## ScHf2N in P63/mmc, #194
HSE06 results
lowest Γ-point phonon frequency excluding acoustic modes (imaginary reported as negative): 43.92 cm-1

## Cd3Ni6V2Ta in Cmmm, #65
HISS+SOC results
density of states within about 0.4 eV of the Fermi energy: 0.420 states/eV per atom

## ScCuOTe in P4/nmm, #129
HSE06 results
calculated smallest direct gap: 1.959 eV

## ScBaB2O6 in R-3, #148
OFR2 results
formation energy from the elements: -2.75 eV atom⁻¹